Simulation summary

Formula	Symmetry	Case	Functional	Result
Bi4Cu2Mg2Ba3	P-3m1, no. 164	+2% biaxial strain in the (0001) plane, other dimensions held	vdW-DF2	ΔE vs. the undeformed cell 6.457 meV/atom; mean in-plane stress (negative in compression) 1.468 GPa
La2FeGaC	P4/mmm	on the lattice of Sc2FeGaC	r2SCAN+rVV10	net magnetic moment μ 0.11 μ_B/atom